Simulation summary

| compound | case | method | remark | initial-state ΔBE(In 1s) vs. the In mean in the defect-free film [eV] | initial-state In 1s core-level shift (CLS) from the same atom's binding energy in the pristine structure [eV] |
|---|---|---|---|---|---|
| amorphous In-Ga mixed oxide with a molar In-to-Ga ratio of 2:1 | In atom (bonded to 6 O; 3.02 Å from the defect) at interstitial H (charge -1; as H on metal; nearest metals In at 1.8 Å, In at 1.9 Å, In at 2.9 Å, In at 3.0 Å and Ga at 3.7 Å) | DFT-r2SCAN | not checked against measurements; a learned potential made the glass; usually not the lowest form at this charge; without the cell's charged background, about 0.2 eV higher per unit of positive charge; with the core hole its sign may differ | -0.68 | -0.17 |
| amorphous In-Zn mixed oxide with a molar In-to-Zn ratio of 2:1 | In atom (bonded to 6 O; 3.50 Å from the defect) at an O vacancy holding two H (charge +2; as one H on metal and a hydroxyl; the missing O was bonded to 1 In and 2 Zn; nearest metals Zn at 1.7 Å, In at 2.1 Å, Zn at 2.5 Å, In at 3.4 Å and In at 3.5 Å) | DFT-r2SCAN | not checked against measurements; a learned potential made the glass; without the cell's charged background, about 0.2 eV higher per unit of positive charge; with the core hole its sign may differ | 0.34 | 0.20 |
| amorphous phase of In-Ga-Zn-O with 3:1:2 cation stoichiometry | In atom (bonded to 6 O; to 7 O without the defect; 2.93 Å from the defect) at interstitial H (charge +1; as a hydroxyl; nearest metals Ga at 2.3 Å, In at 2.7 Å, In at 2.7 Å, In at 2.9 Å and In at 2.9 Å) | DFT-r2SCAN | not checked against measurements; a learned potential made the glass; includes a lasting rearrangement of the glass; without the cell's charged background, about 0.2 eV higher per unit of positive charge; with the core hole its sign may differ | -0.08 | -0.20 |
| amorphous phase of In-Ga-Zn-O with 1:2:1 cation stoichiometry | In atom (bonded to 5 O; 3.31 Å from the defect) at interstitial H (charge +1; as a hydroxyl; nearest metals Ga at 2.4 Å, Ga at 2.8 Å, Ga at 2.8 Å, Zn at 2.8 Å and Ga at 2.9 Å) | DFT-r2SCAN | not checked against measurements; a learned potential made the glass; includes a lasting rearrangement of the glass; without the cell's charged background, about 0.2 eV higher per unit of positive charge; with the core hole its sign may differ | 0.05 | -0.02 |
| amorphous-phase In2O3 | In atom (neighbours O at 2.16, 2.18, 2.19, 2.25, 2.29 and 2.46 Å; H at 2.11 Å; nearest metal In at 3.15 Å; 2.11 Å from the defect) at interstitial H (charge -1; as H on metal; nearest metals In at 2.1 Å, In at 2.2 Å, In at 2.4 Å, In at 2.5 Å and In at 3.2 Å) | DFT-r2SCAN | not checked against measurements; a learned potential made the glass; usually not the lowest form at this charge; includes a lasting rearrangement of the glass; without the cell's charged background, about 0.2 eV higher per unit of positive charge; with the core hole its sign may differ | 0.29 | 0.24 |
| amorphous phase of In-Ga-Zn-O with 2:3:1 cation stoichiometry | In atom (bonded to 6 O; 2.67 Å from the defect) at an O vacancy holding two H (charge +2; as one H on metal and a hydroxyl; the missing O was bonded to 1 In, 2 Ga and 1 Zn; nearest metals Ga at 1.8 Å, Ga at 2.3 Å, In at 2.4 Å, Zn at 2.8 Å and Ga at 3.4 Å) | DFT-r2SCAN | not checked against measurements; a learned potential made the glass; without the cell's charged background, about 0.2 eV higher per unit of positive charge; with the core hole its sign may differ | 0.24 | 0.40 |
| amorphous phase of In-Ga-Zn-O with 3:1:1 cation stoichiometry | In atom (bonded to 6 O; 2.11 Å from the defect) at an O vacancy (charge +2; the missing O was bonded to 2 In and 1 Ga; nearest metals Ga at 1.7 Å, In at 2.1 Å, In at 2.3 Å, In at 3.2 Å and Ga at 3.3 Å) | DFT-r2SCAN | not checked against measurements; a learned potential made the glass; without the cell's charged background, about 0.2 eV higher per unit of positive charge; with the core hole its sign may differ | 0.66 | 0.41 |
| amorphous In-Zn mixed oxide with a molar In-to-Zn ratio of 5:1 | In atom (bonded to 5 O; 2.69 Å from the defect) at interstitial H (charge -1; as a hydroxyl; nearest metals In at 2.6 Å, In at 2.6 Å, In at 2.7 Å, Zn at 2.9 Å and In at 2.9 Å) | DFT-r2SCAN | not checked against measurements; a learned potential made the glass; it may ionize in a larger cell; metals trap two of the electrons, and in HSE06 such forms are almost never as stable as charge +1; includes a lasting rearrangement of the glass; without the cell's charged background, about 0.2 eV higher per unit of positive charge; with the core hole its sign may differ | 0.37 | -0.12 |